Computed values

crystal, space group, system, functional, result
Pb3HfTi2O9, P4mm, -, DFT (PBE), effective mass of electrons 0.93 m_e
AgNiP2O7, Cc, -, PBE+U, volume per atom 13.9 A^3/atom
SbBN2, P-6m2, -, vdW-DF-C09, electronic DOS in a window of about ±0.2 eV centered on the Fermi energy 0.412 states/eV per atom
Ni2InBi, Pmn21, "+4.5% biaxial strain in the (010) plane, other dimensions held", DFT (PBE), average nearest-neighbour interatomic distance 2.703 Å; shortest In–neighbor distance in the first coordination shell 2.669 Å; longest In bond length in the first coordination shell 3.005 Å